r2SCAN+rVV10 predicts that the reaction Si-N + CH3OH → Si-OCH3 + H-N of one molecule with one Si-N bond in a-Si₂N₂O (attack on Si bonded to 4 N, cleaving one typical 1.72 Å bond to N that links 3 Si, at 118° and 128° to that bond) (remark: a learned potential made the glass; other bonds change too; the attacked bond doesn't fully break) has a zero-point correction to ETS, with the free gas and the empty glass as reference of 0.07 eV and a ZPE-corrected minus uncorrected reaction energy (both measured from the free gas and the empty glass) of 0.20 eV.
DFT (r2SCAN) predicts that the 12 O atoms (those within 4 Å of the defect) at an O vacancy holding one H (charge +1; as H on metal; the missing O was bonded to 2 In and 2 Zn; nearest metals Zn at 1.9 Å, In at 2.3 Å, Zn at 2.6 Å, In at 2.7 Å and Zn at 3.1 Å) in indium zinc oxide (amorphous, 1 In per 2 Zn) (remark: not checked against measurements; a learned potential made the glass; without the cell's charged background, about 0.2 eV higher per unit of positive charge) has an average O 1s XPS binding-energy shift (initial-state approximation, referenced to the same atoms without the defect) of 0.13 eV.
HSE06-D3(BJ)//r2SCAN+rVV10 gives the reaction O-H* + WF6 → O-WF5* + HF (first ligand exchange) on hydroxylated monoclinic ZrO2(-111), with 2.3 terminal OH, 2.3 bridging OH and 2.3 H2O per nm² (1.33 nm² cell) (remark: r2SCAN+rVV10 missed its lab check on barriers; a higher saddle may lie on the way; the saddle covers only a later part of the step) a reaction barrier with respect to the adsorbed initial state of 0.46 eV, an energy of the transition state with respect to the infinitely separated reactants of -1.39 eV and an overall barrier for reaction and desorption, taken as the largest uphill energy difference from any earlier to any later state of 0.56 eV.
r2SCAN on HSE06 geometries gives the Sc_Hf–F_O center in HfZrO₄ (space group Pc) (polar orthorhombic phase, Hf and Zr in alternate (001) planes, charge +1, spin 1/2, on the O site with 2 Hf and 1 Zr at a mean 2.11 Å, about C1 symmetry, nucleus: Sc with 6 O at 2.07 to 2.25 Å and 1 F at 2.15 Å, part of the defect, 2.25 Å from the atom with the most spin) (remark: transition-metal guests' couplings missed their lab check; a lower, rearranged state exists) an a_iso(⁴⁵Sc) of -10.3 MHz and a b(⁴⁵Sc) (where A∥ = a + 2b) of 0.82 MHz.
r2SCAN on r2SCAN+rVV10 geometries gives a slab model of the tetragonal ZrO₂ (101) surface (P42/nmc, free-standing, 6 cation layers) ((hkl) on the 3.6 × 3.6 × 5.2 Å cell, no adsorbates, 1 Ce replacing Zr per 45 Å² in-plane cell, dopants in the first subsurface cation plane) (remark: not checked against measurements) an energy of solution per Ce ion, fluorite CeO₂ taken up, monoclinic ZrO₂ given off of 0.316 eV per Ce and a change in the vacuum level difference across the slab relative to the undoped slab (surface closer to the dopants minus surface farther away) of 0.01 eV.
transition-state theory on rev-vdW-DF2//r2SCAN+rVV10 predicts that the reaction SiH2Cl* → SiH2* + Cl* (decomposition of an adsorbed fragment; the group's Cl moves to a surface Ge atom that is bonded to its site, and its Si atom bonds to a surface Ge atom that is bonded to its site) at neighbouring atoms of two dimers in one row (Ge-SiH2Cl and Ge-Cl) on otherwise uncovered germanium (001) surface with 2×1 periodicity (2.56 nm² supercell) (remark: r2SCAN+rVV10 missed its lab check on barriers; the reference surface relaxed to a lower form) has a lg(k/s⁻¹) at 300 °C of 6.5, a lg(k/s⁻¹) at 400 °C of 7.4 and a lg(k/s⁻¹) at 500 °C of 8.0.
rev-vdW-DF2 predicts that the reaction ScCp2Cl* → ScCp2* + Cl* on Al/Sc-terminated Al3Sc(111) precovered with 6.9 CH3 per nm² (supercell area of 2.03 nm²) (remark: this method missed its lab check on clean surfaces' barriers) has an activation barrier relative to the adsorbed reactant of 1.05 eV and an energy of the activated complex relative to the reactant in the gas phase of 0.28 eV.
hybrid DFT (HSE06) gives a vacant Si site near the interface of SiO₂ on 4H-SiC(11̄00) (4H-SiC region, 5.5 Å from interface no. 1, 4 C in the site's first coordination shell) (remark: one site in one model; this method missed its lab check) an isotropic C1̄3 hyperfine coupling of the atom with the most spin at charge state -1 of 47.9 MHz.
ωB97M-V//ωB97X-D3(BJ) predicts that gaseous LaCl(NEt2) (name: chloro(diethylamido)lanthanum) (remark: not checked against measurements) has an ionization energy (adiabatic, cation rearranged) of 4.92 eV.
harmonic transition-state theory on RPBE//rev-vdW-DF2 gives AlH(CH₃)₂* dissociation to Al(CH₃)₂* and H* on the Al/Ni-terminated NiAl(110) surface with 22.4 preadsorbed Ni atoms per nm² (supercell area of 0.94 nm²) (remark: the surface itself rearranges; the program warned about an electronic state; the layer rearranges into a higher form than its reference, and a lower one may exist; an adsorbed state may be short-lived; it may split as it lands) a log10 of the forward rate coefficient in s⁻¹ at 200 °C of 5.4, a log10 of the forward rate coefficient in s⁻¹ at 300 °C of 6.7 and a log10 of the forward rate coefficient in s⁻¹ at 400 °C of 7.7.
DFT (r2SCAN) gives Ni interstitial in a-ZrO₂ (q = +1, midgap Fermi level, mean over the most stable site in each supercell) (remark: not checked against measurements; a learned potential made the glass) an incorporation energy with respect to bulk Ni of 0.37 eV and a dissolution energy with respect to a free Ni atom of -4.22 eV.
RPBE//r2SCAN+rVV10 predicts that the etch step *GaF + HF(g) → *GaF-F + H (on 1 O), where F is shared with In (HF splitting its H-F bond; once the site has reacted with 1 HF) on unpassivated surface of amorphous InGaZnO₄ (at a site with one Ga that starts bonded to O at 1.87, O at 1.89, O at 1.90, O at 1.94 and F at 2.20 Å, 1.16 nm² cell) (remark: not checked against measurements; one patch of a glass that a learned potential made; the product is barely a minimum; the reference surface relaxed to a lower form) has a ΔE_rxn from isolated reactants to product of -0.47 eV.
RPBE on rescaled r2SCAN geometries gives a substrate-free layer, 1.43 nm thick, parallel to the (110) plane of ScAl (space group Pm3̄m) (conduction along [11̄0] at 300 K, 6 atomic planes thick) (remark: not checked against measurements) a Sharvin conductance per unit width of 6.55 G₀/nm, a ballistic electrical conductance divided by cross-section area of 0.351 ×10¹⁵ S/m², a ratio of ballistic conductance per cross-sectional area to that of the bulk of 0.904 and a σ/σ_bulk in the constant relaxation time approximation with τ = τ_bulk of 0.698.
DFT-PBEsol predicts that TiB₂ (space group P6/mmm) (AlB₂ structure, under uniaxial tensile stress along [21̄1̄0]) has a tensile Cauchy stress σ at a strain of 1% of 6.37 GPa, a tensile Cauchy stress σ at a strain of 2.5% of 15.3 GPa, a tensile Cauchy stress σ at a strain of 5% of 28.8 GPa, a tensile Cauchy stress σ at a strain of 7.5% of 40.5 GPa, a tensile Cauchy stress σ at a strain of 10% of 50.4 GPa and a tensile Cauchy stress σ at a strain of 12.5% of 58.5 GPa.
optB88-vdW on rev-vdW-DF2 geometries gives an ordered monolayer of the amine C12H27N (R-NH2 → RNH2*, R = dodecyl) on bare Al(111) (remark: not checked against measurements; a thicker slab binds a little more weakly; a small difference, which magnifies errors) an incremental reaction energy per added molecule (3.63 → 4.15 nm⁻², negative if exothermic) of -1.4 eV and an incremental reaction energy per added molecule (4.15 → 4.84 nm⁻², negative if exothermic) of -1.8 eV.
r2SCAN+rVV10 predicts that a shorted capacitor of wurtzite Al0.67Sc0.33N (0001) on Pt(111) and under Hf-ended HfN(111) (8 cation planes thick, ordered alloy with zigzag chains of the rarer cation, fcc Pt and rock-salt HfN strained to fit the film, abrupt single-domain model, polarized away from the top interface, planes counted from the interface that the polarization points away from) (remark: not checked against measurements) has a polar cation–anion offset (out of plane, cation plane no. 7) of 0.54 angstrom and a polar cation–anion offset (out of plane, cation plane no. 8) of 0.59 angstrom.